Simulation summary

formula	space group	functional	result
CuVF7	Imma, No. 74	r2SCAN+U	energy of formation -2.46 eV per atom
Ba2TiReO6	Fm-3m, No. 225	DFT-HSE06	calculated band gap 1.81 eV
Fe3GaAs	P-6m2, No. 187	DFT-PBE	volume 13.8 Å³ per atom
PdBe2	P63/mmc, No. 194	DFT-r2SCAN	energy of formation -0.41 eV per atom
Tl3Mo2Cl9	R3m, No. 160	r2SCAN+rVV10	volume 25.4 Å³ per atom
NeCoF3	I4/mcm	r2SCAN+U	largest atomic moment 3.09 μB; magnetisation 0.00 T; lead of parallel spins over the best other order -199 meV per magnetic atom
Zr4CSb2	I4/mmm, No. 139	DFT-r2SCAN	shear modulus 38 GPa; Young's modulus 102 GPa
CoPdCl4	P21/m, No. 11	r2SCAN+U	energy of formation -0.82 eV per atom